a-SiO2 with a surface OH coverage of 4.1 per nm², reaction O-[C4H12NSi]* + HfI4 → O-HfI3* + [C4H12NSi]I at a full inhibitor layer of bis(dimethylamino)dimethylsilane (bound by SiMe2(NMe2)2 + H* → SiC4H12N* + C2H7N; 2.1 per nm²), 1.45 nm² periodic slab, gas held at 10 Pa by transition-state theory on rev-vdW-DF2//r2SCAN+rVV10 (remark: not checked against measurements; one patch of a glass that a learned potential made; the slab has a lower form; with estimated vibrations) => log10 of the net rate per site in s⁻¹ at 150 °C, ignoring competing reactions -16.4, log10 of the net rate per site in s⁻¹ at 250 °C, ignoring competing reactions -13.6, log10 of the net rate per site in s⁻¹ at 350 °C, ignoring competing reactions -11.7
a-Si3N4 slab terminated by NH2 (4.3 nm⁻²) and NH (4.3 nm⁻²), reaction N-H* + Hf(NEtMe)4 → N-Hf(NEtMe)3* + HNEtMe (Hf(NEtMe)4 = tetrakis(ethylmethylamido)hafnium) at a full inhibitor layer of acetic acid (bound by AcOH + NH2* → C2H3O2* + NH3; 4.3 per nm²), 1.16 nm² periodic slab, gas held at 10 Pa by transition-state theory on r2SCAN+rVV10 (remark: not checked against measurements; crowded by its periodic images; its edge-sharing tetrahedra may be unusually reactive; one patch of a glass that a learned potential made; the slab has a lower form; with estimated vibrations) => log10 of the net rate per site in s⁻¹ at 150 °C, ignoring competing reactions -19.0, log10 of the net rate per site in s⁻¹ at 250 °C, ignoring competing reactions -16.7, log10 of the net rate per site in s⁻¹ at 350 °C, ignoring competing reactions -15.1